formula & space group & case & functional & remark & result \\
\hline
3C-carborundum & #216 & Rh$_\text{Si}$, ground-state configuration in each charge state & HSE & not checked against measurements & isotropic elastic dipole in charge state +1 with the Fermi level at the VBM (positive for lattice expansion) 5.9 eV \\
B2 RuAl & Pm-3m & Ge on Ru's site & GGA-PBEsol & not checked against measurements & principal value of the isotropic elastic dipole tensor, P (positive = expansive) 4.7 eV \\
platinum & #225 & Zr$_\text{Pt}$ & RPBE & the same calculation in PBEsol missed its lab check & principal value of the isotropic elastic dipole tensor, P (positive = expansive) 6.2 eV \\
carbon & #227 & Al$_\text{C}$, ground-state configuration in each charge state & DD-r²SCAN & - & isotropic elastic dipole in charge state -1 with the Fermi level at the VBM (positive for lattice expansion) 29.9 eV \\
fcc iridium & #225 & nearest-neighbor V$_\text{Ir}$–Re$_\text{Ir}$ pair, in the energetically most favorable arrangement on its migration route & r²SCAN & a rival form or path lies close; the same calculation in PBEsol missed its lab check & principal value of the isotropic elastic dipole tensor, P (positive = expansive) -12.1 eV \\
osbornite (titanium(III) nitride) & - & H$_\text{i}$, in the energetically most favorable arrangement on its migration route & r²SCAN & a rival form or path lies close; not checked against measurements & principal value of the isotropic elastic dipole tensor, P (positive = expansive) 5.2 eV \\
L12 scandium trialuminide & - & Li$_\text{Sc}$ & GGA-PBEsol & not checked against measurements & principal value of the isotropic elastic dipole tensor, P (positive = expansive) -1.1 eV \\
gold & #225 & Sn$_\text{Au}$ & r²SCAN & the same calculation in PBEsol missed its lab check & principal value of the isotropic elastic dipole tensor, P (positive = expansive) 4.7 eV \\
periclase (magnesium monoxide) & - & Co$_\text{Mg}$, ground-state configuration in each charge state & HSE & the supercell may bias an open shell's anisotropy; not checked against measurements & isotropic elastic dipole in charge state -1 with the Fermi level at the VBM (positive for lattice expansion) 3.6 eV \\
molybdenum & #229 & Nb$_\text{Mo}$ & r²SCAN & the same calculation in PBEsol missed its lab check & principal value of the isotropic elastic dipole tensor, P (positive = expansive) 3.5 eV \\
diamond cubic Si & Fd-3m & Cd on Si's site, in its lowest form at each charge & HSE & - & isotropic elastic dipole in charge state -2 with the Fermi level at the VBM (positive for lattice expansion) 6.0 eV \\
CaF2-type nickel disilicide & - & Nb$_\text{Ni}$ & GGA-PBEsol & not checked against measurements & principal value of the isotropic elastic dipole tensor, P (positive = expansive) 13.2 eV \\